When interstitial Br in VSi2 (P6222) (most stable site, Br takes a site of Si and pushes that atom out, Br next to 5 V and 9 Si, host Si displaced off the lattice sites) is calculated with r2SCAN, the Br LVM energy (lowest of 3 modes, fixed host) is 23 meV, the intermediate ħω of the three localized Br modes in a rigid host lattice is 23 meV and the highest vibrational mode energy ħω of Br (host atoms fixed) is 26 meV.